First-principles data

Crystal  Symmetry  Method  Absorptive part of the interband relative permittivity at 3 eV  Absorptive part of the interband relative permittivity at 5 eV
Nb3IrPt2  P4/mmm  r2SCAN  19  14